Task: estimate the HSE06+D3(BJ)//r2SCAN+rVV10 result for a 6-atom Mg cluster on bare α-Al2O3(0001) (unreacted with the surface) (remark: the same calculation in r2SCAN+rVV10 missed its lab check; the flat form isn't level).
Answer: energy of the heaped or upright form less the flat-lying form 0.48 eV

Task: estimate the transition-state theory with Eckart tunneling on ωB97M-V//ωB97X-D3(BJ) result for the gas-phase reaction Si(CH3)2(N(CH3)2)2 + SiH3NHSiH3 → Si(CH3)2(N(CH3)2)(N(SiH3)2) + HN(CH3)2 (second reactant: a molecular model of an imide bridge; surface modeled: silicon nitride) (remark: not checked against measurements).
Answer: log10 of the reaction probability per collision (100 °C, high-pressure limit) -22.7, log10 of the reaction probability per collision (200 °C, high-pressure limit) -19.5, log10 of the reaction probability per collision (300 °C, high-pressure limit) -17.4 and log10 of the reaction probability per collision (400 °C, high-pressure limit) -15.9

Task: estimate the LAK on r2SCAN geometries result for an O atom (bonded to 1 In and 2 Ga at 1.86 to 2.17 Å) in amorphous In-Ga oxide (In:Ga = 1:2) (defect-free, quenched sample 1) (remark: such values missed their lab check; a learned potential made the glass).
Answer: quadrupole coupling C_Q of ¹⁷O -4.23 MHz

Task: estimate the DFT-HSE06 result for a Co interstitial defect (Co(i)) in diamond cubic Si (Fd-3m) (net spin 2 μB at charge +1 and 1 μB at charge 0) (remark: the spin is unsure).
Answer: mass-weighted displacement ΔQ between the charge states (+1/0) 1.99 amu^½ Å and largest displacement of an atom between the charge states (+1/0) 0.22 Å

Task: estimate the r2SCAN on r2SCAN+rVV10 geometries result for reacted Sn(NMe2)4 (split into C6H18N3Sn (on Ir) and C2H6N (on Ir)) on clean Ir(111) (coverage 0.98 per nm²) (remark: other products may be lower).
Answer: work function with the adsorbate 3.48 eV

Q: What does ωB97X-D3(BJ) give for gaseous AsOF⁻ (doublet, anion of: fluorooxoarsenic)?
A: The harmonic wavenumber (mode 1 of 3 in ascending order) is 276 cm-1, the harmonic wavenumber (mode 2 of 3 in ascending order) is 509 cm-1 and the harmonic wavenumber (mode 3 of 3 in ascending order) is 926 cm-1.

Task: estimate the r2SCAN + spin-orbit coupling + Boltzmann transport with a constant mean free path result for SrSn4 (Cmcm) (r2SCAN structure, axes a < c < b) (remark: not checked against measurements).
Answer: transverse orbital magnetoresistance Δρ/ρ (averaged over three axes, with field times mean free path at 100 T nm) 5.9 %, transverse orbital magnetoresistance Δρ/ρ (averaged over three axes, with field times mean free path at 1000 T nm) 130 %, longitudinal orbital magnetoresistance Δρ/ρ (averaged over three axes, with field times mean free path at 100 T nm) 2.6 % and longitudinal orbital magnetoresistance Δρ/ρ (averaged over three axes, with field times mean free path at 1000 T nm) 42 %

Q: What does PBE0-D3(BJ)//ωB97X-D3(BJ) give for the product-side complex on the gas-phase ligand-exchange pathway from NbCl5 + Al(CH3)3 to Nb(CH3)Cl4 + Al(CH3)2Cl (singlet) (remark: not checked against measurements)?
A: The enthalpy at 298 K relative to the separated reactants is -118.9 kJ/mol.

Q: What does DFT-r2SCAN give for a pair made of a S substitutional on O and a Na interstitial defect (S(O)–Na(i)) in α-quartz SiO2 (P3221) (charge -1, atom: S with 1 Si at 1.99 Å and 1 Na at 2.54 Å, part of the defect)?
A: The Bader charge of S (ground state) is -1.41 e.

Q: What does DFT-r2SCAN give for the fcc Al Σ25(430)[001] STGB (remark: not checked against measurements)?
A: The work of separation is 1.82 J/m².

Task: estimate the scalar-relativistic PBE0 result for a single gas-phase pair of neutral Ga atoms (lowest electronic state found, relative to the separate atoms) (remark: not checked against measurements).
Answer: interaction energy (0.6 Å apart) 835.3 eV, interaction energy (0.7 Å apart) 483.6 eV, interaction energy (0.8 Å apart) 291.7 eV, interaction energy (0.9 Å apart) 172.2 eV, interaction energy (1 Å apart) 102.7 eV and interaction energy (1.1 Å apart) 63.06 eV

Q: What does transition-state theory on RPBE//r2SCAN+rVV10 give for the reaction Si2H6(g) → Si2H5* + H* (dissociative adsorption) at the two atoms of one dimer (bare Si and bare Si) on clean Si(001)-2×1, with one C atom in the nearest like top site that isn't bonded to the site (2.36 nm² cell) (remark: r2SCAN+rVV10 missed its lab check on barriers)?
A: The log10 of the rate of crossing the barrier in s⁻¹ (from the gas at 1 Torr, per free site, 400 °C) is -0.2, the log10 of the rate of crossing the barrier in s⁻¹ (from the gas at 1 Torr, per free site, 600 °C) is 0.3, the log10 of the rate of crossing the barrier in s⁻¹ (from the gas at 1 Torr, per free site, 800 °C) is 0.6 and the log10 of the rate of crossing the barrier in s⁻¹ (from the gas at 1 Torr, per free site, 1000 °C) is 0.9.

Q: What does LAK ΔSCF on r2SCAN geometries give for a Ga atom (neighbours O at 1.83, 1.85 and 1.94 Å; H at 1.59 Å; nearest metal Ga at 3.02 Å; 1.59 Å from the defect) at an O vacancy holding one H (charge +1; as H on metal; the missing O was bonded to 2 Ga and 1 Zn; nearest metals Ga at 1.8 Å, Zn at 2.0 Å, Ga at 2.7 Å, Zn at 3.1 Å and Zn at 3.6 Å) in amorphous InGaZnO4 with a low mass density of 5.24 g cm⁻³ (remark: not checked against measurements; a learned potential made the glass; without the cell's charged background, about 0.2 eV higher per unit of positive charge)?
A: The core-level Ga 2p binding-energy shift (relative to its element's mean in the defect-free film) is 0.27 eV.

Task: estimate the r2SCAN+rVV10 result for a top Zr atom (originally bonded to 6 O) carrying 2 HCOO (the surface has 2 H on its O atoms) on bare m-ZrO2(-111) surface (1.33 nm² cell) (remark: a state may be metastable).
Answer: Bader charge of the Zr atom 2.70 e, total Bader charge of the ligands -1.52 e, outward displacement of the Zr atom 0.00 Å, length of the Zr atom's shortest bond to the surface 2.07 Å and number of the Zr atom's remaining bonds to the surface 5

Task: estimate the HSE06 on r2SCAN geometries result for an O atom (bonded to 3 Ga; 2.86 Å from the defect) at an O vacancy holding two H (charge +2; as one H on metal and a hydroxyl; the missing O was bonded to 3 Ga; nearest metals Ga at 2.0 Å, Ga at 2.2 Å, Ga at 2.6 Å, Ga at 3.2 Å and Ga at 3.4 Å) in a-In-Ga-O (cation ratio In:Ga = 1:5) (remark: such values missed their lab check; a learned potential made the glass).
Answer: quadrupole coupling C_Q of ¹⁷O 4.34 MHz

Q: What does HSE06-D3//r2SCAN+rVV10 give for hexafluorobutadiene adsorbed on fluorinated monoclinic HfO2(-111), with 18.3 F per nm² (coverage 0.76 per nm², intact) (remark: not checked against measurements; the surface is metastable, as it has a lower form)?
A: The adsorption energy (negative if bound) is -0.51 eV.

Task: estimate the r2SCAN+rVV10 result for the reaction GeCl2(g) → GeCl2* (addition to dangling bonds; the Ge atom bridges the two sites) at neighbouring atoms of two dimers in one row (bare Ge and bare Ge) on clean Ge(001) 2×1 (2.56 nm² cell) (remark: not checked against measurements; one of the step's bonds has already formed).
Answer: adsorption energy before reaction (negative if bound) -0.98 eV

Task: estimate the rev-vdW-DF2 result for Ni(acac)2 adsorbed on Al/Ni-terminated NiAl(110) precovered with 21.9 Ni per nm² (1.64 nm² cell, acac: acetylacetonate) (remark: the program warned about an electronic state).
Answer: shortest bond from adsorbate Ni to surface Ni 2.73 Å, shortest bond from adsorbate C to surface Ni 2.05 Å, shortest bond from adsorbate O to surface Ni 1.97 Å, longest C-C bond length within the adsorbate 1.51 Å, Ni-O bond length within the adsorbate 1.86 Å and longest C-O bond length within the adsorbate 1.36 Å

Q: What does HSE06 on r2SCAN geometries give for an O atom (bonded to 2 Ga and 1 Zn; 3.49 Å from the defect) at interstitial H (charge -1; as H on metal; nearest metals Zn at 1.7 Å, Zn at 1.7 Å, Ga at 2.8 Å, Ga at 3.0 Å and Ga at 3.4 Å) in amorphous multicomponent oxide with In, Ga and Zn cations in a mole ratio of 1:3:2 (remark: such values missed their lab check; a learned potential made the glass; usually not the lowest form at this charge)?
A: The quadrupole coupling C_Q of ¹⁷O is 6.56 MHz.

Task: estimate the r2SCAN+rVV10 result for the clean Ru(0001) surface after uptake of 1.3 Cl atoms/nm² (0.76 nm² cell) (remark: this method missed its lab check on level shifts).
Answer: work function 5.03 eV and change in work function from the unmodified surface -0.05 eV

Task: estimate the r2SCAN+rVV10 result for a free-standing (111) film of 5 cation layers cut from polar orthorhombic (Pca21) ZrO2 (polar axis c, with 6 H2O taken up on each face per 46 Å² cell) (remark: not checked against measurements).
Answer: mean bond length of O bound to 3 cations (at the polarization's positive face) 2.12 Å, mean Bader charge of O bound to 3 cations (at the polarization's positive face) -1.32 e, mean bond length of O bound to 4 cations (at the polarization's positive face) 2.20 Å, mean Bader charge of O bound to 4 cations (at the polarization's positive face) -1.35 e, mean bond length of OH bound to 1 cation (at the polarization's positive face) 2.18 Å and mean Bader charge of OH bound to 1 cation (at the polarization's positive face) -0.70 e

Q: What does ωB97M-V//ωB97X-D3(BJ) give for gaseous Si(nPr) (name: propylsilicon)?
A: The adiabatic electron affinity is 0.76 eV.

Q: What does r2SCAN+rVV10 give for a self-standing CeO2(111) film of 5 cationic layers derived from the bulk Fm-3m fluorite structure (with 5 H2O taken up on each face per 51 Å² cell) (remark: not checked against measurements; some molecules are loosely bound and turn easily; sensitive to the arrangement of H; the k-mesh can miss a band edge)?
A: The electron affinity (from the bulk band edge, mean of both faces) is 4.11 eV.

Q: What does harmonic transition-state theory on rev-vdW-DF2 give for the conversion of Ti(CH3CH(CH2)CH3)Br3* to TiBr3* plus CH3CH(CH2)CH3* on the Al3Ti(110) slab terminated by aluminum (remark: this method missed its lab check on barriers; the program warned about an electronic state)?
A: The log10 of the backward rate constant in s⁻¹ (300 °C, per site at unit coverages) is 9.0.